EAM (force field) gives Zr3Ni (Cmcm) (remark: doubtful: it relaxed to a cell whose proportions differ from the given one's by over 8%) a lowest optical-branch frequency at the BZ center (negative for an imaginary mode) of 76.53 cm-1.
PBEsol gives Hg2GeTe4 (Fmm2) a m_e* of 0.05 m0.
r2SCAN+SOC gives Ca4Mg2Pd5AuAs8 (P-42m) (two widely spaced dopants) a density of states within about 0.4 eV of the Fermi energy of 0.336 states/eV per atom.
optB88-vdW gives Cu substituting for Al (11-fold site) in delta-Pd2Al3 (P-3m1) (5.56% Cu) a density of states within about 0.4 eV of the Fermi energy of 0.274 states/eV per atom.
HSE06 gives the (100) surface of Fr2AgAuCl6 (I4/mmm) (10.9 Å thick film) a theoretical min. direct gap of 2.281 eV.
HSE06 gives the (110) surface of ScAg2Zn (P4mm) (4.7 Å thick film) a WF of 3.81 eV.
r2SCAN+SOC predicts that the (010) surface of ZnWO4 (P21/c) (9.3 Å thick film) has an ionization potential (IP) of 7.84 eV.
PBEsol+DMFT predicts that a neutral Zn antisite on the Si site in Ni3ZnSi2 (P6/mmm) (36-atom supercell) has a largest screened d-shell local moment in the paramagnetic phase of 0.052 μ_B and a largest equal-time local magnetic moment of any d shell of 0.955 μ_B.
PBEsol+DMFT predicts that MnFe2Al3 (P2/m) has a largest screened d-shell local moment in the paramagnetic phase of 2.420 μ_B and a largest equal-time local magnetic moment of any d shell of 2.811 μ_B.
SCAN+rVV10 predicts that La3ZnIn2 (P-3m1) (remark: doubtful: it includes the strain energy of another functional's geometry) has a formation energy from the elements of -0.57 eV/atom.
PBEsol gives Sc4SbS4 (C2/m) a density of states within about 0.4 eV of the Fermi energy of 0.318 states/eV per atom.
optB88-vdW predicts that PtTa2Se6 (C2/m) has a density of states within about 0.4 eV of the Fermi energy of 0.175 states/eV per atom.
r²SCAN predicts that a (110) film of RuCo2Al (about 8 Å thick, with Ti for the outermost Al) (remark: doubtful) has a WF of 4.58 eV.
r²SCAN gives a neutral vacancy on the N sublattice (site 2 of 4) in NbW2AlN4 (Pm) (supercell size: 32 atoms, reference: pure elements) an E_f of 1.56 eV.
optB88-vdW predicts that a neutral Pt antisite on the Y site (site 2 of 2) in Y3TaPt12 (P4/mmm) (32-atom supercell) has a density of states within about 0.4 eV of the Fermi energy of 0.632 states/eV per atom.
PBEsol predicts that Bi replacing Se in a sheet of NbWS3Se (1 out of 6) (remark: doubtful) has a WF of 5.80 eV.